Pd₆PtBi [No. 123] by DFT-r2SCAN -> Fermi-level density of states 0.94 per eV per atom
LaMgAuTe3 [P21/m] by r2SCAN+rVV10 -> second-order elastic constant C46 -1.5 GPa
CaYbPBr [No. 160] by r2SCAN+rVV10 -> Re εr at 633 nm wavelength 5.7, ε″(633 nm) 1.5
Mn₇Al₁₂ [No. 2] by DFT-r2SCAN -> mean atoms-in-molecules (AIM) basin volume for Mn 18.4 Å³, mean atoms-in-molecules (AIM) basin volume for Al 12.3 Å³
CeAc₂NiO₆ [No. 12] by r2SCAN+U -> mean Ni spin magnetic moment including the spin polarization it induces 2 Bohr magnetons
LaNiRhAsP [P4/nmm] by DFT-r2SCAN -> closest Ni–P contact distance 2.29 angstrom, closest Ni–As contact distance 2.41 angstrom, closest Rh–P contact distance 2.47 angstrom, closest La–As contact distance 3.16 angstrom
Na₃Ca₂MoO₆ [No. 12] by DFT-HSE06 -> calculated band gap 2.06 eV
Cs₂RhU₃O₁₂ [No. 166] by r2SCAN shifted to the HSE06 gap -> refractive index in the long-wavelength limit 2.27, optical permittivity ε_opt 5.17, optical constant n at 589 nm 2.30, zero-frequency electronic birefringence Δn(0) 0.217, birefringence at 589 nm 0.368, threshold energy for direct absorption of 1 per micrometer 1.59 eV
Ba₁₃In₂ [No. 2] by DFT-r2SCAN -> volume 58.0 Å3/atom
MgZn3 [R-3m] by DFT-r2SCAN -> nearest-neighbour spacing d(Zn–Zn) 2.54 angstrom, closest Mg–Zn contact distance 2.95 angstrom
Y₂Ni₄AsP₃ [No. 115] by DFT-r2SCAN -> Vzz(Y) 1.12 ×10²¹ V/m², EFG asymmetry parameter η at the Y site 0.10, Vzz(As) -12.8 ×10²¹ V/m², EFG asymmetry parameter η at the As site 0.00, magnitude of the As quadrupole coupling constant 96.4 MHz, highest ν_NQR(As) 48.2 MHz
Hf2MnCo2Al5 [P4/mbm] by DFT-r2SCAN -> net magnetization 0.00 μB/atom